Computed values

Calculations on TaSeS [P-3m1] with r2SCAN+rVV10 yield a closest Ta–S contact distance of 2.47 angstrom and a closest Ta–Se contact distance of 2.60 angstrom. Calculations on Ge4Se3S [Pmn21] with r2SCAN meta-GGA yield a closest Ge–S contact distance of 2.42 angstrom and a closest Ge–Se contact distance of 2.57 angstrom. Calculations on YO(NO3) [Aem2] with r2SCAN+rVV10 yield a closest N–O contact distance of 1.19 angstrom and a closest Y–O contact distance of 2.22 angstrom. With r2SCAN meta-GGA, we obtain for FeB-type CuEu a first-neighbor distance r(Cu–Cu) of 2.49 angstrom and a closest Eu–Cu contact distance of 3.04 angstrom. With r2SCAN meta-GGA, we obtain for Cu2BeSnS4 [I-42m] a closest Be–S contact distance of 2.13 angstrom, a closest Cu–S contact distance of 2.29 angstrom and a closest Sn–S contact distance of 2.44 angstrom. With r2SCAN+rVV10, we obtain for VNiTe4 [P2/m, #10] a closest Ni–Te contact distance of 2.54 angstrom and a closest V–Te contact distance of 2.70 angstrom. Calculations on Ca2NiSi [R3m] with r2SCAN+rVV10 yield a closest Ni–Si contact distance of 2.30 angstrom, a closest Ca–Ni contact distance of 3.01 angstrom and a closest Ca–Si contact distance of 3.01 angstrom. Calculations on Sc5O2 [C2/c, #15] with r2SCAN meta-GGA yield a closest Sc–O contact distance of 2.20 angstrom. Calculations on InAlSe3 [C2/m] with r2SCAN+rVV10 yield a closest Al–Se contact distance of 2.34 angstrom and a closest In–Se contact distance of 2.63 angstrom. With r2SCAN+rVV10, we obtain for zinc telluride a closest Zn–Te contact distance of 2.63 angstrom. With r2SCAN meta-GGA, we obtain for Ir7Ga5Ba20O44 [Pm, #6] a closest Ga–O contact distance of 1.80 angstrom, a closest Ir–O contact distance of 1.89 angstrom and a closest Ba–O contact distance of 2.48 angstrom. Calculations on zinc-blende aluminum monophosphide with r2SCAN meta-GGA yield a closest Al–P contact distance of 2.37 angstrom. With r2SCAN meta-GGA, we obtain for Zr6O2N [Pnnm, #58] a closest Zr–N contact distance of 2.27 angstrom and a closest Zr–O contact distance of 2.29 angstrom. With r2SCAN+rVV10, we obtain for Au2Rb4BrCl [P2/m, #10] a closest Rb–Cl contact distance of 3.32 angstrom, a closest Rb–Br contact distance of 3.38 angstrom and a closest Rb–Au contact distance of 3.40 angstrom. Calculations on GaInAg2S4 [I-4, #82] with r2SCAN meta-GGA yield a closest Ga–S contact distance of 2.29 angstrom, a closest In–S contact distance of 2.48 angstrom and a closest Ag–S contact distance of 2.55 angstrom. With r2SCAN+rVV10, we obtain for Ni2TaTe2S [P2_1/m, #11] a closest Ni–S contact distance of 2.24 angstrom, a closest Ta–S contact distance of 2.34 angstrom, a first-neighbor distance r(Ni–Ni) of 2.49 angstrom and a closest Ni–Te contact distance of 2.51 angstrom. Calculations on PdFeCl5 [C2/c, #15] with r2SCAN+U+rVV10 yield a closest Fe–Cl contact distance of 2.15 angstrom and a closest Pd–Cl contact distance of 2.31 angstrom. Calculations on AgC5O3NH4S [C2, #5] with r2SCAN+rVV10 yield a closest C–H contact distance of 1.08 angstrom, a closest C–N contact distance of 1.34 angstrom, a first-neighbor distance r(C–C) of 1.38 angstrom, a closest O–S contact distance of 1.46 angstrom, a closest Ag–N contact distance of 2.14 angstrom and a closest Ag–O contact distance of 2.34 angstrom. Calculations on ordered AlSb0.25As0.75 [P-43m, #215] with r2SCAN+rVV10 yield a closest Al–As contact distance of 2.48 angstrom and a closest Al–Sb contact distance of 2.60 angstrom. Calculations on Nb2Se9 [P-1, #2] with r2SCAN+rVV10 yield a first-neighbor distance r(Se–Se) of 2.32 angstrom and a closest Nb–Se contact distance of 2.63 angstrom. With r2SCAN+U, we obtain for trirutile cobalt(II) tantalate a closest Ta–O contact distance of 1.97 angstrom and a closest Co–O contact distance of 2.09 angstrom. Calculations on CuB2S4O16 [P-1, #2] with r2SCAN meta-GGA yield a closest S–O contact distance of 1.41 angstrom, a closest B–O contact distance of 1.46 angstrom and a closest Cu–O contact distance of 1.93 angstrom. Calculations on CaSnO3 [R-3] with r2SCAN meta-GGA yield a closest Sn–O contact distance of 2.06 angstrom and a closest Ca–O contact distance of 2.29 angstrom. Calculations on TaCrP [Pnma] with r2SCAN meta-GGA yield a closest Cr–P contact distance of 2.32 angstrom and a closest Ta–P contact distance of 2.58 angstrom.